First-principles data

α-cristobalite SiO2(101) with 2.4 OSiMe3 and 2.4 OH per nm², band of the umbrella of CH3 bonded to Si (12 modes per cell), 1.6 nm² cell / PBEsol (remark: not checked against measurements; one of several forms of this termination; rough, from few k-points) / infrared intensity (per cell, summed over both in-plane directions): 520 km/mol
H/Si(001)-(2×1), band of the rock of SiH2 bonded to two Si (the higher in wavenumber of 2 such; one mode per cell) at the reacting site before the step H* + H* → H2(g) (with both atoms from the first of two neighbouring top atoms that aren't dimerised (SiH-H and SiH-H); each site atom also has an outer H), in-plane cell area of 2.4 nm² / PBEsol (remark: not checked against measurements; less sure, as it couples to atoms that were held; rough, from few k-points) / infrared intensity (per cell, summed over both in-plane directions): 0.0 km/mol